DFT results

| crystal | symmetry | functional | modulus of elasticity in shear [GPa] | Young's modulus (Y) [GPa] | ν | ρ [g/cm3] | bulk modulus under hydrostatic loading [GPa] | universal anisotropy index (5G_V/G_R + K_V/K_R − 6) |
|---|---|---|---|---|---|---|---|---|
| Sr2BiNiO6 | I4/m | r²SCAN+U | 57.4 | 150 | 0.31 | 6.94 | 130 | 0.35 |